First-principles data

[DD-RSH-CAM] InAl3As4 (P-43m), interstitial N, an ordered alloy: N–Al nearest-neighbour bond length for charge +1 = 1.78 angstrom, N–As nearest-neighbour bond length for charge 0 = 1.83 angstrom, N–Al nearest-neighbour bond length for charge -1 = 1.79 angstrom, N–Al nearest-neighbour bond length for charge -3 = 1.85 angstrom